DFT results

ThCu2Ge2(116) surface (space group I4/mmm, No. 139)
functional: DFT (r2SCAN)
surface energy per unit area: 1.19 J/m^2

TaGaSi(131) surface (space group Cmcm, No. 63)
functional: DFT (r2SCAN)
surface energy per unit area: 1.67 J/m^2

Ca3(PO4)2(110) surface (space group P-1, No. 2)
functional: DFT (r2SCAN)
surface energy per unit area: 0.69 J/m^2

C40 NbSi2(22-43) surface
functional: DFT (r2SCAN)
surface energy per unit area: 2.16 J/m^2

Bi2MgTiO6(01-15) surface (space group R3, No. 146)
functional: DFT (r2SCAN)
surface energy per unit area: 0.93 J/m^2

RbReO4(101) surface (space group Pbcn, No. 60)
functional: r2SCAN+rVV10
surface energy per unit area: 0.24 J/m^2

NiGa16Sn7O40(021) surface (space group Pmm2, No. 25), spin-restricted
functional: DFT (PBEsol)
remark: may be polar
surface energy per unit area: 0.92 J/m^2

Ta6NiRh(221) surface (space group Pm-3, No. 200), spin-restricted
functional: DFT (r2SCAN)
surface energy per unit area: 2.89 J/m^2